| formula | space group | system | theory | result |
|---|---|---|---|---|
| Au10Zn2Bi | P-1, #2 | point defect V_Zn^0, simulation box of 26 atoms | DFT-HSE06 | density of states within about 0.4 eV of the Fermi level 0.301 states/eV per atom |
| Y2RuNi3Ga4 | P-4m2, #115 | - | HSE12s | density of states within about 0.4 eV of the Fermi level 0.408 states/eV per atom |
| CaCo2B2N | I4/mmm, #139 | point defect Se_N, 1 out of 5 | optB86b-vdW | density of states within about 0.4 eV of the Fermi level 0.694 states/eV per atom; spin polarisation near the Fermi level -6.62 %; net spin moment of the cell 0.508 μB; largest spin moment on one atom 0.125 μB |
| Pt9CuIn2 | P4/mmm, #123 | point defect V_Pt^0 (site 4 of 4), simulation box of 24 atoms | DFT (LDA) | density of states within about 0.4 eV of the Fermi level 0.803 states/eV per atom |
| Hf2NiCu3Ga2 | P3m1 | neutral Ga vacancy (next to 6 Cu), 32-atom cell | r2SCAN+rVV10 | density of states within about 0.4 eV of the Fermi level 0.451 states/eV per atom |
| RuRh2Pt6 | C2/m, #12 | - | DFT-HSE06 | density of states within about 0.4 eV of the Fermi level 1.052 states/eV per atom |
| Ta2Pd3 | I4/mmm, #139 | point defect Nb_Ta, 1 out of 10 | DFT-r2SCAN | density of states within about 0.4 eV of the Fermi level 0.659 states/eV per atom |
| Pt9Zn2In | P4/mmm, #123 | - | WC | density of states within about 0.4 eV of the Fermi level 0.766 states/eV per atom |
| Fe11Co5 | P4/mmm | neutral Fe vacancy (site 3 of 4), 32-atom cell | DFT-r2SCAN | density of states within about 0.4 eV of the Fermi level 0.395 states/eV per atom; spin polarisation near the Fermi level -35.07 %; net spin moment of the cell 75.6 μB; largest spin moment on one atom 3.034 μB |
| BaIrO3 | C2/c | - | DFT-HSE06 | density of states within about 0.4 eV of the Fermi level 0.391 states/eV per atom |
| LaAlGe | P-6m2 | neutral Al vacancy, 24-atom cell | DFT-PBEsol | density of states within about 0.4 eV of the Fermi level 0.413 states/eV per atom |
| Hf3GaC | Cmcm, #63 | point defect Hf_i^0, simulation box of 30 atoms | r2SCAN+D3(BJ)-ATM | density of states within about 0.4 eV of the Fermi level 0.471 states/eV per atom |